r²SCAN predicts that SrNiZn3 (space group Pm-3m, #221) has a per-atom electron population of the occupied Ni(3d) states of 9.1, a nickel 3d band centre (filled states only, Fermi level at zero) of -2.11 eV, a per-atom electron population of the occupied Zn(3d) states of 10 and a zinc 3d band centre (filled states only, Fermi level at zero) of -7.26 eV. r²SCAN gives LaYMn4Si4 (space group P4/mmm, #123) a per-atom electron population of the occupied Mn(3d) states of 5.6, a manganese 3d band centre (filled states only, Fermi level at zero) of -3.07 eV, a per-atom electron population of the occupied Si(3p) states of 3.3 and a silicon 3p band centre (filled states only, Fermi level at zero) of -3.26 eV. r²SCAN predicts that (NH4)2NaInF6 (space group Fm-3m) has a per-atom electron population of the occupied In(5s) states of 0.4, a band center ε_5s − E_VBM of occupied In states of -3.45 eV, a per-atom electron population of the occupied In(5p) states of 0.5, a band center ε_5p − E_VBM of occupied In states of -1.81 eV, a per-atom electron population of the occupied N(2p) states of 4.2 and a band center ε_2p − E_VBM of occupied N states of -5.69 eV. r²SCAN+rVV10 gives C5H8N2O4S (space group P21/c) a per-atom electron population of the occupied N(2p) states of 3.9, a band center ε_2p − E_VBM of occupied N states of -5.91 eV, a per-atom electron population of the occupied S(3p) states of 1.3 and a band center ε_3p − E_VBM of occupied S states of -6.85 eV. r²SCAN gives LaFe2Ge2 (space group I4/mmm, #139) a per-atom electron population of the occupied La(5d) states of 2.3, a lanthanum 5d band centre (filled states only, Fermi level at zero) of -2.60 eV, a per-atom electron population of the occupied La(4f) states of 0.2, a lanthanum 4f band centre (filled states only, Fermi level at zero) of -1.77 eV, a per-atom electron population of the occupied Fe(3d) states of 6.7 and an iron 3d band centre (filled states only, Fermi level at zero) of -2.71 eV. r²SCAN+rVV10 gives Cs2SrCeSe4 (space group P2/m) a per-atom electron population of the occupied Cs(5p) states of 6.0, a band center ε_5p − E_VBM of occupied Cs states of -8.11 eV, a per-atom electron population of the occupied Ce(5d) states of 2.1, a per-atom electron population of the occupied Ce(4f) states of 1.0, a band center ε_4f − E_VBM of occupied Ce states of -0.67 eV and a per-atom electron population of the occupied Se(4p) states of 5.0. r²SCAN+U gives Sr2GaWO6 (space group P21/c, #14) a per-atom electron population of the occupied O(2p) states of 5.1 and a band center ε_2p − E_VBM of occupied O states of -4.37 eV. r²SCAN+rVV10 gives Li2UCl6 (space group P-31c) a per-atom electron population of the occupied U(6d) states of 2.2, a per-atom electron population of the occupied U(5f) states of 2.8, a band center ε_5f − E_VBM of occupied U states of -0.96 eV, a per-atom electron population of the occupied Cl(3p) states of 5.4 and a band center ε_3p − E_VBM of occupied Cl states of -3.31 eV. r²SCAN gives YSc2Zr (space group Amm2, #38) a per-atom electron population of the occupied Y(4d) states of 2.3, an yttrium 4d band centre (filled states only, Fermi level at zero) of -1.01 eV, a per-atom electron population of the occupied Sc(3d) states of 1.8, a scandium 3d band centre (filled states only, Fermi level at zero) of -0.82 eV, a per-atom electron population of the occupied Zr(4d) states of 3.1 and a zirconium 4d band centre (filled states only, Fermi level at zero) of -0.94 eV. r²SCAN+rVV10 predicts that Ba3Y3ScSe8 (space group R-3m, #166) has a per-atom electron population of the occupied Ba(5p) states of 6.0, a barium 5p band centre (filled states only, Fermi level at zero) of -14.47 eV, a per-atom electron population of the occupied Y(4d) states of 1.9, a per-atom electron population of the occupied Sc(3d) states of 1.6, a per-atom electron population of the occupied Se(4p) states of 5.0 and a selenium 4p band centre (filled states only, Fermi level at zero) of -4.10 eV. r²SCAN gives Nb2PdSn (space group Immm, #71) a per-atom electron population of the occupied Sn(5p) states of 2.8 and a tin 5p band centre (filled states only, Fermi level at zero) of -3.54 eV. r²SCAN predicts that ZrCoZn2 (space group Cmcm, #63) has a per-atom electron population of the occupied Zr(4d) states of 3.5, a zirconium 4d band centre (filled states only, Fermi level at zero) of -2.13 eV, a per-atom electron population of the occupied Co(3d) states of 8.0, a cobalt 3d band centre (filled states only, Fermi level at zero) of -1.73 eV, a per-atom electron population of the occupied Zn(3d) states of 9.9 and a zinc 3d band centre (filled states only, Fermi level at zero) of -7.35 eV. r²SCAN gives Sc2Zn6Ge3 (space group P-62m) a per-atom electron population of the occupied Ge(4p) states of 3.9 and a germanium 4p band centre (filled states only, Fermi level at zero) of -3.62 eV. r²SCAN gives Ca6PdPt5 (space group Cmmm, #65) a per-atom electron population of the occupied Pd(4d) states of 9.7, a palladium 4d band centre (filled states only, Fermi level at zero) of -2.42 eV, a per-atom electron population of the occupied Pt(5d) states of 9.5 and a platinum 5d band centre (filled states only, Fermi level at zero) of -2.48 eV. r²SCAN predicts that Y2NiSb (space group Amm2) has a per-atom electron population of the occupied Sb(5p) states of 3.9 and an antimony 5p band centre (filled states only, Fermi level at zero) of -3.36 eV. r²SCAN+U predicts that beta-NaFeO2 has a per-atom electron population of the occupied Fe(3d) states of 5.7, a band center ε_3d − E_VBM of occupied Fe states of -4.59 eV, a per-atom electron population of the occupied O(2p) states of 5.2 and a band center ε_2p − E_VBM of occupied O states of -2.05 eV.